First-principles data

According to DFT (PBEsol), GaAlN₂(112̄0) in P3m1 (6.3 Å film) has a theoretical smallest direct gap of 2.247 eV.

At the HSE06@PBE level, a 2D sheet of Ge₂SeTe in P2₁/m (2 layers) (remark: doubtful: the cells may differ in a second way, such as a distortion that only some of them made, so their differences needn't come from the stated change) shows a theoretical smallest direct gap of 0.740 eV.